First-principles data

We ran DFT-PBEsol on Mo2Ru3Al (Cmmm) and found that its minimum optical phonon frequency ω_min at the Γ point (imaginary modes negative) is -42.65 cm^-1. When MgAg₂Al₂ (C2/m) (ε_biax = +3.6% in the (001) plane, all other strains zero) is calculated with DFT-PBEsol, the minimum optical phonon frequency ω_min at the Γ point (imaginary modes negative) is 60.82 cm^-1. When Be₅STe₄ (Imm2) is calculated with DFT-r2SCAN, the harmonic mean of the directional hole effective masses is 0.350 mₑ. We ran PET-OMAD-S (machine-learned potential) on Ti2WAl3 (P-3m1) and found that its elastic tensor component C44 is 46.52 GPa, its Voigt-Reuss-Hill Poisson ratio ν_VRH is 0.318, its longitudinal acoustic velocity (polycrystalline average) is 5.648 km s⁻¹, its transverse wave speed c_T in a polycrystalline solid is 2.916 km s⁻¹ and its Debye temperature from elastic constants is 390.4 K. We ran r²SCAN+rVV10 on HfSeTe (C2/m) and found that its mean atomic volume is 28.3 Å3/atom. When CaMgPCl (R-3m) is calculated with rVV10, the elastic tensor component C13 is 21.81 GPa, the elastic tensor component C33 is 35.42 GPa, the elastic tensor component C44 is 22.23 GPa, the Voigt-Reuss-Hill Poisson ratio ν_VRH is 0.244, the longitudinal acoustic velocity (polycrystalline average) is 5.360 km s⁻¹ and the transverse wave speed c_T in a polycrystalline solid is 3.117 km s⁻¹. We ran DFT-PBEsol on TiTaCr₄ (F-43m) and found that its density of states within about 0.2 eV of the Fermi energy is 0.633 states/eV per atom, its G_Hill is 90.38 GPa, its aggregate Young's modulus Y (VRH) is 240.8 GPa, its elastic tensor component C11 is 347.9 GPa, its elastic tensor component C12 is 184.3 GPa and its elastic tensor component C44 is 96.56 GPa. When LiSrP (P-6m2) (ε_biax = +2.4% in the (11-20) plane, all other strains zero) is calculated with DFT-PBEsol (remark: without LO-TO splitting), the highest optical phonon frequency at Γ is 418 cm^-1. We ran PET-OMAD-S (machine-learned potential) on MgCd₂ZnSSe₃ (Pm) and found that its minimum optical phonon frequency ω_min at the Γ point (imaginary modes negative) is 30.50 cm^-1. We ran DFT-HSE06 on V₃AgCu (I4mm) and found that its calculated band gap E_g is 0.00 eV. We ran DFT-PBEsol on In₆GaAs₇ (R3m) and found that its B_0 is 57 GPa. We ran vdW-DF-cx on TiCu₂Ga (P4/mmm) and found that its mean atomic volume is 13.5 Å3/atom.